formula & symmetry & theory & result \\
\hline
SrNi$_3$Zn$_9$ & C2/m, #12 & DFT-r2SCAN & stiffness coefficient c$_{46}$ -1.7 GPa \\
CaPt$_4$Zn$_4$ & P4$_2$/nmc, #137 & DFT-r2SCAN & DOS at E$_F$ 0.35 per eV per atom \\